- SnGeSi2O8 [C2/m], neutral Ge-on-Si antisite, 36-atom cell, from the pure elements: MACE-MPA-0 (machine-learned potential) defect formation energy 2.75 eV
- B2 MgAu [Pm-3m], neutral Au-on-Mg antisite, 32-atom cell, Mg-rich: SevenNet-l3i5 (machine-learned potential) defect formation energy 2.12 eV
- Ba5Al5Pb [P-6m2], neutral Pb interstitial, 33-atom cell, from the pure elements: PBE+D3(BJ) (remark: doubtful: it includes the strain energy of another functional's geometry) defect formation energy 0.70 eV
- spinel Sn3N4 [Fd-3m], neutral Sn vacancy (6-fold site), 28-atom cell, Sn-rich: r²SCAN defect formation energy 7.58 eV
- TaWSSe3 [P3m1], neutral S interstitial, 24-atom cell, from the pure elements: LDA (remark: doubtful: it includes the strain energy of another functional's geometry) defect formation energy 0.79 eV
- WMoSe4 [P-6m2], neutral Se vacancy (next to 3 W), 24-atom cell, from the pure elements: PET-OMat-S (machine-learned potential) (remark: doubtful: it includes the strain energy of another functional's geometry) defect formation energy 3.24 eV
- CuPt-ordered InGaP₂ [R3m, #160], neutral V_P defect (next to 1 Ga and 3 In), 28-atom simulation cell, with respect to the elemental phases: GGA-PBEsol defect formation energy 2.17 eV
- Ga₄AsP₃ [P4̄3m, #215], neutral V_Ga defect, 32-atom simulation cell, with respect to the elemental phases: GGA-PBE defect formation energy 4.00 eV
- Ba₂SrTi₃O₉ [Pm, #6], neutral V_Ti defect (site 2 of 2), 30-atom simulation cell, with respect to the elemental phases: GGA-PBEsol (remark: doubtful: it relaxed to a cell whose proportions differ from the given one's by over 8%) defect formation energy 14.91 eV
- CaCu5-type lanthanum pentanickel, neutral V_La defect, 36-atom simulation cell, La-rich chemical potentials: r²SCAN (remark: doubtful) defect formation energy 4.41 eV
- zinc sulphide [Imm2, #44], neutral Hᵢ defect, (110) biaxial strain ε = +0.75%, 32-atom cell, Zn-rich limit: GGA-PBEsol defect formation energy 2.31 eV
- CaCuO2 [P4/mmm], neutral Cu vacancy, 32-atom cell, from the pure elements: GGA-PBE (remark: doubtful: it includes the strain energy of another functional's geometry) defect formation energy 1.06 eV